Simulation summary

[DFT-PBEsol] hydroxylated α-cristobalite SiO2(101) (single silanols, 4.9 OH/nm²), band of the symmetric Hf-O stretch of O bonded to two Hf (mixed with the symmetric Hf-O stretch of OH bonded to two Hf; one mode per cell) at the reacting site after the step Hf-O-H* + HfCl4 → Hf-O-HfCl3* + HCl (earlier: HfCl4 binds at O-H and loses Cl as HCl, then H2O replaces the grafted group's Cl with OH, releasing HCl (three times)), 1.6 nm² cell (remark: not checked against measurements; the product may have lower forms; less sure, as it couples to atoms that were held; rough, from few k-points): infrared intensity (per cell, summed over both in-plane directions) = 48 km/mol
[r²SCAN ΔSCF on r²SCAN+rVV10 geometries] uncovered (111) face of copper, N atom (in C2H6N; bonded to 2 C, and to 2 Cu of the surface) of reacted Sn(NMe2)4 (split into C6H18N3Sn (on Cu) and C2H6N (on Cu)), coverage 0.67 per nm² (remark: not checked against measurements; other products may be lower): core-level N 1s binding-energy shift (relative to N bonded to 2 C and Sn in gaseous Sn(NMe2)4, after adding the adsorbate-free surface's work function) = -0.92 eV, initial-state part of the N 1s shift (relative to N bonded to 2 C and Sn in gaseous Sn(NMe2)4, after adding the adsorbate-free surface's work function) = 1.64 eV, final-state (screening) part of the N 1s shift (relative to N bonded to 2 C and Sn in gaseous Sn(NMe2)4, after adding the adsorbate-free surface's work function) = -2.56 eV
[DFT-r2SCAN] wurtzite AlN, defect pair of a S dopant on a N site and a Si dopant on an Al site (S_N–Si_Al), charge 0, atom: S with 3 Al at 2.20 to 2.24 Å and 1 Si at 2.50 Å, part of the defect: Bader charge of S (ground state) = -1.63 e
[RPBE//rev-vdW-DF2] Ru(CO)4 on Ru/Si-terminated CsCl-type RuSi(110) precovered with 14.4 Si atoms per square nanometre, 0.97 nm² cell (remark: the same calculation in rev-vdW-DF2 missed its lab check on clean surfaces; an adsorbed state may be short-lived; it may split as it lands): change in adsorption energy from the clean surface (positive if weaker) = 1.04 eV
[LAK on r²SCAN geometries] a-In-Zn-O (cation ratio In:Zn = 5:1), O atom (bonded to 3 In; 3.37 Å from the defect) at interstitial H (charge +1; as a hydroxyl; nearest metals In at 2.6 Å, In at 2.7 Å, In at 2.8 Å, In at 2.9 Å and In at 3.1 Å) (remark: such values missed their lab check; a learned potential made the glass): quadrupole coupling C_Q of ¹⁷O = 4.13 MHz
[DFT-HSE06] bixbyite In2O3, Be dopant on an In site (Be_In), charge +1, spin 1, on the In site with 6 O at a mean 2.19 Å, about C1 symmetry, nucleus: Be with 3 O at 1.59 to 1.66 Å, part of the defect, 2.95 Å from the atom with the most spin (remark: a lower, rearranged state exists): principal ⁹Be hyperfine value (smallest in size) = 0.24 MHz, principal ⁹Be hyperfine value (middle in size) = 0.31 MHz, principal ⁹Be hyperfine value (largest in size) = 0.85 MHz
[PBEsol ΔSCF on r²SCAN+rVV10 geometries] uncovered (110) face of tungsten, C atom (in C8H10O2Ru; bonded to O and Ru, and to 3 W of the surface; one of 2 alike) of the adsorbed product of the step Ru(dmbd)(CO)3 → Ru(dmbd)(CO)2* + CO* (dmbd = 2,3-dimethylbutadiene), coverage 0.88 per nm² (remark: not checked against measurements; the product may have lower forms): core-level C 1s binding-energy shift (relative to C bonded to O and Ru in gaseous Ru(dmbd)(CO)3, after adding the adsorbate-free surface's work function) = -3.43 eV
[PBE0-D3(BJ)//ωB97X-D3(BJ)] gas-phase dissociative electron attachment e⁻ + AsMe2(OiPr) → AsMe(OiPr) + CH3⁻ (remark: not checked against measurements): thermochemical threshold energy at 0 K = 2.69 eV
[DFT-r2SCAN] amorphous In-Ga oxide (In:Ga = 2:1), In atom (bonded to 6 O; to 5 O without the defect; 3.74 Å from the defect) at an O vacancy holding one H (charge -1; as H on metal; the missing O was bonded to 2 In and 2 Ga; nearest metals In at 1.6 Å, In at 2.0 Å, Ga at 2.2 Å, Ga at 3.0 Å and Ga at 3.3 Å) (remark: not checked against measurements; a learned potential made the glass; it may ionize in a larger cell; metals trap two of the electrons, and in HSE06 such forms are almost never as stable as charge +1; includes a lasting rearrangement of the glass; without the cell's charged background, about 0.2 eV higher per unit of positive charge; with the core hole its sign may differ): initial-state In 1s binding-energy shift (relative to its element's mean in the defect-free film) = -0.39 eV, initial-state In 1s binding-energy shift (relative to the same atom without the defect) = -0.23 eV
[r²SCAN+rVV10] polar orthorhombic ZrO2 (space group 29) with cation-site Ga at 6.25% and compensating O vacancies on 1.56% of the O sublattice, (001) film at -1% biaxial strain, one quasi-random Zr30Ga2O63 cell, uniform polarization reversal with oxygen crossing the cation planes, through Pbcm: mean travel of the anions relative to the cations = 0.752 Å, effective charge of an anion over its travel = -1.98 e
[HSE06 ΔSCF on r²SCAN geometries] a-Ga-Zn-O (cation ratio Ga:Zn = 2:1), O atom (neighbours Ga at 1.97 Å (which has 4 O), Zn at 1.97 Å (4 O), Zn at 2.10 Å (4 O), Zn at 2.11 Å (4 O); 3.89 Å from the defect) at an O vacancy (charge 0; the missing O was bonded to 3 Ga; nearest metals Ga at 1.6 Å, Ga at 1.7 Å, Zn at 3.4 Å, Zn at 3.4 Å and Ga at 3.5 Å) (remark: not checked against measurements; a learned potential made the glass; includes a lasting rearrangement of the glass): core-level O 1s binding-energy shift (relative to its element's mean in the defect-free film) = 0.35 eV
[DFT-r2SCAN] Ti2AlN [P63/mmc], (0001) surface, MAX-phase structure, 27.2 Å slab, relaxed in the 1×1 cell, cut between atomic planes 2.24 Å apart, with Ti outermost on one side and Al on the other (remark: r2SCAN probably overstates the clean faces' magnetism): work function (on the side cut with Ti outermost) = 4.5 eV, work function (on the side cut with Al outermost) = 4.0 eV
[DFT-HSE06] zinc blende SiGe [No. 216], Fe dopant on a Si site (Fe_Si), an ordered alloy, charge 0, spin 2, about C3v symmetry, nucleus: Si with 4 Ge at 2.40 to 2.42 Å, 3.88 Å from the atom with the most spin, mean of 3 alike: net spin on the atom (in its Voronoi cell) = 0.003 electrons, net s spin on the atom (in its PAW sphere) = 0.001 electrons, net p spin on the atom (in its PAW sphere) = -0.002 electrons, net d spin on the atom (in its PAW sphere) = 0.001 electrons
[DD-r²SCAN] α-quartz GeO2 [P3121], vacancy of O, net spin 1 μB at charge +1 and 0 μB at charge 0, in a metastable form at charge +1 (remark: one charge is never the lowest (negative U); such values missed their lab check): relaxation energy (charge +1, from the geometry of charge 0) = 1.43 eV, Huang Rhys factor (charge +1, from the geometry of charge 0) = 62, effective phonon energy (charge +1, along the +1/0 configuration coordinate) = 19 meV, relaxation energy (charge 0, from the geometry of charge +1) = 2.11 eV, Huang Rhys factor (charge 0, from the geometry of charge +1) = 59, effective phonon energy (charge 0, along the +1/0 configuration coordinate) = 32 meV
[HSE06 on r²SCAN geometries] a-In-Zn-O (cation ratio In:Zn = 1:2), O atom (bonded to 2 In and 2 Zn; 2.75 Å from the defect) at interstitial H (charge -1; as H on metal; nearest metals Zn at 1.6 Å, In at 1.8 Å, Zn at 2.3 Å, Zn at 3.3 Å and In at 3.4 Å) (remark: such values missed their lab check; a learned potential made the glass; usually not the lowest form at this charge): quadrupole coupling C_Q of ¹⁷O = -4.13 MHz
[DFT-r2SCAN] near-interface V_As plus F for Al2O3 on As-terminated GaAs(001), 0.7 Å into the GaAs from interface 1, the upper As-terminated (001) face of GaAs against Al2O3 (remark: one site in one model; a metastable level in HSE06; its depth differs with its charge; the same calculation in HSE06 missed its lab check): transition level above valence band of GaAs (+2/+1) = 0.31 eV
[DFT-HSE06] tetragonal TiSrO3, Cd dopant on a Ti site (Cd_Ti), net spin 1 μB at charge +1 and 0 μB at charge 0, in a metastable form at charge 0 (remark: depends on the cell's size; may include a distortion of the host itself; such energies were too low in their lab check): vertical emission energy if radiative (electron capture at charge +1) = 1.33 eV, vertical photoionization energy (hole release from charge +1) = 2.03 eV
[DD-PBE0 on HSE06 geometries] theta-Al2O3, defect pair of a N dopant on an O site and a missing Al atom (N_O–V_Al), charge 0, spin 1, on the Al site with 4 O at a mean 1.77 Å and the O site with 3 Al at a mean 1.83 Å, about Cs symmetry, nucleus: Al with 6 O at 1.84 to 2.02 Å, 2.64 Å from the atom with the most spin, mean of 2 alike: quadrupole coupling eQVzz/h of ²⁷Al = 3.70 MHz, net spin on the atom (in its Voronoi cell) = 0.013 electrons
[DFT-HSE06] monoclinic HfO2 [P21/c], Bi on Hf's site, charge 0, spin 1/2, about C1 symmetry, nucleus: Hf with 7 O at 2.03 to 2.24 Å, 3.93 Å from the atom with the most spin (remark: this charge is never the stable one; the isotropic part lacks core polarization): principal ¹⁷⁷Hf hyperfine value (smallest in size) = 4.01 MHz, principal ¹⁷⁷Hf hyperfine value (middle in size) = 4.25 MHz, principal ¹⁷⁷Hf hyperfine value (largest in size) = 7.55 MHz
[r²SCAN+rVV10] polar o-phase ZrO2 (Pca2_1) doped with Mg on 3.12% of cation sites, with 1.56% of the O sites vacant for charge compensation and a further 3.12% vacant uncompensated, stress-free, one quasi-random Zr31MgO61 cell: mean Bader charge of Mg = 1.77 e, mean Bader charge of Zr = 2.61 e, mean Bader charge of O = -1.35 e
[TASK on r²SCAN geometries] InSb (F-43m) with Mg on 6.25% of the In sites (9.0×10²⁰ cm⁻³), periodic array of neutral dopants, at the undoped r2SCAN+rVV10 lattice, no spin-orbit coupling (remark: the same calculation in HSE06 missed its lab check): calculated change in the band gap (undoped host with as many holes in jellium) = 0.007 eV, rise of the absorption edge (undoped host with as many holes in jellium) = 0.629 eV, optical effective mass (undoped host with as many holes in jellium) = 0.390 m_e, unscreened plasma energy (undoped host with as many holes in jellium) = 1.79 eV
[r²SCAN with HSE06 band edges] zircon-type ZrSiO4, N dopant on an O site (N_O) (remark: this method missed its lab check on levels): zero phonon line (electron capture at charge 0) = 3.92 eV, relaxation energy (electron capture at charge 0) = 1.08 eV, mean phonon energy (electron capture at charge 0) = 71 meV, lower bound on the Huang Rhys factor (electron capture at charge 0) = 15.3, classical barrier to nonradiative capture (electron capture at charge 0) = 1.87 eV, emission width at 300 K (electron capture at charge 0) = 0.69 eV
[r²SCAN+rVV10] bare GaAs(001)c(4×4)α slab, reaction H2O(g) → OH* + H* (dissociative adsorption; OH goes to the Ga atom and H to the As atom) at the two atoms of one dimer (bare Ga and bare As), the dimer is the middle one of its block, 1.28 nm² cell: length of the new O-Ga bond in the product = 1.80 Å, length of the new H-As bond in the product = 1.51 Å
[DFT-HSE06] C dangling bond with three Si neighbors and an added H atom near the polar 4H-SiC/SiO2 interface in model 2, 0.9 Å into the 4H-SiC from interface 2, the C face, (000-1), of 4H-SiC against SiO2 (remark: one site in one model; a lower structure may be missing; this method missed its lab check): binding energy (positive if bound) relative to interstitial H 7.2 Å into the 4H-SiC (Fermi level at the VBM of 4H-SiC) = 2.79 eV, binding energy (positive if bound) relative to interstitial H 7.2 Å into the 4H-SiC (Fermi level at mid-gap of 4H-SiC) = 4.36 eV, binding energy (positive if bound) relative to interstitial H 7.2 Å into the 4H-SiC (Fermi level at the CBM of 4H-SiC) = 2.06 eV
[r²SCAN+rVV10] W(CO)6 adsorbed on a freestanding MoS2 monolayer with one S vacancy per 16 top-layer S sites, coverage 0.72 per nm², intact (remark: at best metastable, as a reacted form is lower in r2SCAN+rVV10): deformation energy of the surface = 0.00 eV, deformation energy of the adsorbate = 0.01 eV, interaction energy of the deformed adsorbate and surface = -0.48 eV, nonlocal dispersion term of the adsorption energy = -0.38 eV
[LAK on r²SCAN geometries] a-Ga-Zn-O (cation ratio Ga:Zn = 1:1), O atom (bonded to 2 Ga and 1 Zn; 2.79 Å from the defect) at an O vacancy (charge 0; the missing O was bonded to 2 Ga and 1 Zn; nearest metals Ga at 1.2 Å, Ga at 1.6 Å, Zn at 2.1 Å, Zn at 2.8 Å and Ga at 3.2 Å) (remark: such values missed their lab check; a learned potential made the glass): quadrupole coupling C_Q of ¹⁷O = 4.10 MHz
[DFT-HSE06] oxygen-vacancy–nitrogen complex near the interface of an amorphous ZrO2 film on amorphous Al2O3, 0.1 Å into the amorphous Al2O3 from interface 1 (remark: one site in one model; the defect moves or rebonds away from this site; not checked against measurements): binding energy (positive if bound) relative to a free N atom (charge +1 before and after) = 3.89 eV
[optB88-vdW//rev-vdW-DF2] Al(C2H5)2(acac) adsorbed on Al/Cu-terminated η2-CuAl(001) (axes b < c < a), acac: acetylacetonate (remark: the same calculation in rev-vdW-DF2 missed its lab check): adsorption energy (negative if bound) = -2.52 eV, formation energy (against Al(s), CH4(g), H2O(g) and H2(g)) = 3.32 eV
[DFT-HSE06] near-interfacial O_i defect in an a-HfO2/a-Al2O3 stack, 3.1 Å into the amorphous HfO2 from interface 1, bonded to 2 Hf + 1 O at charge +2, bonded to 3 Hf at charge -2 (remark: one site in one model; a metastable level; includes a wider rearrangement of the stack; the defect moves or rebonds away from this site; not converged with the cell's size; this method missed its lab check): transition level above valence band of amorphous Al2O3 (-1/-2) = 1.29 eV, transition level below conduction band of amorphous Al2O3 (-1/-2) = 4.15 eV
[PBEsol on r²SCAN+rVV10 geometries] (001)-oriented polar orthorhombic ZrO2 (space group Pca2_1) between short-circuited (110)-oriented tungsten electrodes, 8 cation planes thick, bcc W strained to fit the film, abrupt single-domain model, polarization counted from cubic fluorite, with 1/2 O removed and 1/2 F added for each outermost cation at its top interface, polarized away from the top interface (remark: not checked against measurements): shift of the top interface's electron barrier from the stoichiometric interface's = -0.17 eV
[DFT-r2SCAN] Ir atom inserted into amorphous NbN, relaxed from the largest voids, mean over sites (remark: this method missed its lab check; a learned potential made the glass; other atoms move most in some hops; an estimate, as the glass settled further at some sites; the glass settled further at some sites; single hops understate the barrier to diffusion): solution energy at the easiest hop's saddle (against bulk Ir) = 2.60 eV
[DD-PBE0 on HSE06 geometries] ZrHfO4 [No. 7], defect pair of an Al dopant on a Zr site and a Ta dopant on a Hf site (Al_Zr–Ta_Hf), polar orthorhombic phase, Hf and Zr in alternate (001) planes, charge +1, spin 1/2, about C1 symmetry, nucleus: O with 1 Ta at 2.04 Å and 2 Zr at 2.04 to 2.33 Å, 2.67 Å from the atom with the most spin (remark: a lower, rearranged state exists): isotropic ¹⁷O hyperfine coupling a = -8.75 MHz, axial ¹⁷O hyperfine coupling b (A∥ = a + 2b) = -9.25 MHz, quadrupole coupling eQVzz/h of ¹⁷O = 2.29 MHz, net spin on the atom (in its Voronoi cell) = 0.052 electrons